DFT results

Compound	Method	Remark	Result
PbTiO3(100) (P4mm) on top of Al4C3(0001) (R-3m)	r²SCAN+rVV10	-	work per unit area to separate the interface into two free surfaces 1.82 J m-2; shortest interatomic distance across the interface 1.88 angstrom; dipole potential step across the interface -0.128 eV
V5Si3(110) (I4/mcm) on top of Ag2BaSnS4(001) (I222)	r²SCAN+rVV10	this method failed a lab check: work of separation	work per unit area to separate the interface into two free surfaces 2.47 J m-2